| crystal | symmetry | case | method | result | experiment |
|---|---|---|---|---|---|
| BaSn3 | Pm-3m, #221 | - | PBE | volumetric mass density 6.61 g/cm³; atomization energy per atom 3.24 eV atom⁻¹; total density of states (TDOS) at EF 0.25 per eV per atom | - |
| HfZr2Ga5Bi2 | I4/mmm, #139 | - | r²SCAN | volumetric mass density 9.29 g/cm³; atomization energy per atom 4.10 eV atom⁻¹; total density of states (TDOS) at EF 0.38 per eV per atom | - |
| Cs | Fm-3m, #225 | spin-paired calculation | r2SCAN+rVV10 | volumetric mass density 1.86 g/cm³; atomization energy per atom 0.78 eV atom⁻¹; total density of states (TDOS) at EF 1.191 per eV per atom | Cs (Im-3m): density 1.9 g/cm³ (at STP), cohesive energy 78 kJ/mol (0 K) |
| K5InO4 | Pmmn | - | r²SCAN | volumetric mass density 2.95 g/cm³; atomization energy per atom 3.26 eV atom⁻¹ | - |
| MgRh6P4 | P-6m2, #187 | - | r²SCAN | volumetric mass density 8.42 g/cm³; energy relative to competing phases 32 meV per atom; atomization energy per atom 5.16 eV atom⁻¹; total density of states (TDOS) at EF 0.40 per eV per atom | - |
| Al12As | R-3m, #166 | - | r²SCAN | volumetric mass density 3.15 g/cm³; energy relative to competing phases 153 meV per atom; atomization energy per atom 3.48 eV atom⁻¹; total density of states (TDOS) at EF 0.37 per eV per atom | - |
| NiBe3Al2 | R-3m, #166 | - | r²SCAN | volumetric mass density 3.73 g/cm³; energy relative to competing phases -7 meV per atom; atomization energy per atom 4.18 eV atom⁻¹; total density of states (TDOS) at EF 0.26 per eV per atom | - |
| CsCuCl2 | R-3m, #166 | spin-paired calculation | r2SCAN+rVV10 | volumetric mass density 3.61 g/cm³; atomization energy per atom 3.32 eV atom⁻¹ | - |